DFT results

Compound & Case & Theory & Remark & Result \\
\hline
aqueous reaction with reactants HF and GeF(OH)2(SiH3) and products GeF2(OH)2 and SiH4 & purely implicit solvation in pure water, undissociated molecules at 1 M & DLPNO-CCSD(T)/CBS//B3LYP-D4 plus ωB97M-V/SMD solvation & checked against only a few measurements; the continuum hydrates HF too weakly & free-energy change ΔG from reactants to products at 25 °C -29.1 kJ mol⁻¹ \\
aqueous reaction with reactants HF and Ge(OH)2(SiH3)2 and products GeF(OH)2(SiH3) and SiH4 & purely implicit solvation in pure water, undissociated molecules at 1 M & ωB97M-V/C-PCM//B3LYP-D4 & checked against only a few measurements & free-energy change ΔG from reactants to products at 25 °C -73.4 kJ mol⁻¹ \\
aqueous reaction with reactants HCl and SiF(OSiH3)3 and products SiFCl(OSiH3)2 and SiH3(OH) & purely implicit solvation in pure water, undissociated molecules at 1 M & LC-ωPBE-D3(BJ)/SMD//B3LYP-D4 & checked against only a few measurements & free-energy change ΔG from reactants to products at 25 °C 22.5 kJ mol⁻¹ \\
aqueous HF + Si(OH)3(OB(OH)2) reaction that gives BF(OH)2 + Si(OH)4 & purely implicit solvation in pure water, undissociated molecules at 1 M & LC-ωPBE-D3(BJ)/SMD//B3LYP-D4 & ωB97M-V favors borates' fluorination far too much, to judge by measurements; the continuum hydrates HF too weakly & free-energy change ΔG from reactants to products at 25 °C -23.5 kJ mol⁻¹ \\
aqueous reaction with reactants H2O2 and GeF2(SiH3)2 and products H2O and GeF2(SiH3)(OSiH3) & purely implicit solvation in pure water, undissociated molecules at 1 M & DLPNO-CCSD(T)/CBS//B3LYP-D4 plus ωB97M-V/SMD solvation & checked against only a few measurements & free-energy change ΔG from reactants to products at 25 °C -458.8 kJ mol⁻¹ \\
the aqueous reaction Si(OH)3(CH3) + HF → CH4 + SiF(OH)3 & undissociated molecules at 1 mol/L in pure water, no explicit solvent & LC-ωPBE-D3(BJ)/SMD//B3LYP-D4 & checked against only a few measurements; the continuum hydrates HF too weakly & free-energy change ΔG from reactants to products at 25 °C -127.5 kJ mol⁻¹ \\
aqueous HF + Sn(OH)3(OSi(OH)3) reaction that gives SiF(OH)3 + Sn(OH)4 & purely implicit solvation in pure water, undissociated molecules at 1 M & LC-ωPBE-D3(BJ)/SMD//B3LYP-D4 & checked against only a few measurements; the continuum hydrates HF too weakly & free-energy change ΔG from reactants to products at 25 °C -37.7 kJ mol⁻¹ \\
the aqueous reaction SiH(OH)(NH2)(SiH3) + H2O → Si(OH)2(NH2)(SiH3) + H2 & undissociated molecules at 1 mol/L in pure water, no explicit solvent & ωB97M-V/SMD//B3LYP-D4 & checked against only a few measurements & free-energy change ΔG from reactants to products at 25 °C -86.3 kJ mol⁻¹; electronic energy of reaction -74.6 kJ mol⁻¹ \\
aqueous-phase reaction NH2OH + SiF3(N(SiH3)2) → SiF3(ONH2) + SiH3(NHSiH3) & purely implicit solvation in pure water, undissociated molecules at 1 M & ωB97M-V/SMD//B3LYP-D4 & checked against only a few measurements & free-energy change ΔG from reactants to products at 25 °C -20.2 kJ mol⁻¹; electronic energy of reaction -13.1 kJ mol⁻¹ \\
aqueous reaction with reactants HF and SiCl(OSiH3)3 and products SiFCl(OSiH3)2 and SiH3(OH) & purely implicit solvation in pure water, undissociated molecules at 1 M & ωB97M-V/SMD//B3LYP-D4 & checked against only a few measurements; the continuum hydrates HF too weakly & free-energy change ΔG from reactants to products at 25 °C -19.7 kJ mol⁻¹; electronic energy of reaction -16.1 kJ mol⁻¹ \\
aqueous reaction with reactants CH3C(O)OOH and GeF3(SnH3) and products CH3COOH and GeF3(OSnH3) & purely implicit solvation in pure water, undissociated molecules at 1 M & r²SCAN-D4/SMD//B3LYP-D4 & checked against only a few measurements & free-energy change ΔG from reactants to products at 25 °C -315.3 kJ mol⁻¹ \\
aqueous reaction H3PO4 + H10O7Si5 (SMILES O[Si]1(O)O[SiH2]O[SiH2]O[SiH2]O[SiH2]O1) → Si(OH)2(OP(O)(OH)2)(OSiH2OSiH2OSiH2OSiH2OH) & purely implicit solvation in pure water, undissociated molecules at 1 M & r²SCAN-D4/SMD//B3LYP-D4 & checked against only a few measurements & free-energy change ΔG from reactants to products at 25 °C 14.8 kJ mol⁻¹ \\
aqueous reaction with reactants NH3 and SiF(NH2)2(NHSiH3) and products SiH3(NH2) and SiF(NH2)3 & purely implicit solvation in pure water, undissociated molecules at 1 M & ωB97M-V/SMD//B3LYP-D4 & checked against only a few measurements & free-energy change ΔG from reactants to products at 25 °C 7.8 kJ mol⁻¹; electronic energy of reaction 16.9 kJ mol⁻¹ \\
aqueous reaction HOOCCOOH + Zn(OH)(OSn(OH)3)(H2O)2 → Zn(OH)(OC(O)(C(O)(OH)))(H2O)2 + Sn(OH)4 & purely implicit solvation in pure water, undissociated molecules at 1 M & PBE0-D3(BJ)/SMD//B3LYP-D4 & checked against only a few measurements & free-energy change ΔG from reactants to products at 25 °C -75.3 kJ mol⁻¹ \\
aqueous reaction with reactants CH3C(O)OOH and Ge(OH)(GeH3)(SiH3)2 and products CH3COOH and Ge(OH)(GeH3)(SiH3)(OSiH3) & purely implicit solvation in pure water, undissociated molecules at 1 M & LC-ωPBE-D3(BJ)/SMD//B3LYP-D4 & checked against only a few measurements & free-energy change ΔG from reactants to products at 25 °C -440.4 kJ mol⁻¹ \\
aqueous reaction with reactants H2O and GeCl2(OH)(OGeH3) and products GeH3(OH) and GeCl2(OH)2 & purely implicit solvation in pure water, undissociated molecules at 1 M & r²SCAN-D4/SMD//B3LYP-D4 & checked against only a few measurements & free-energy change ΔG from reactants to products at 25 °C -2.5 kJ mol⁻¹ \\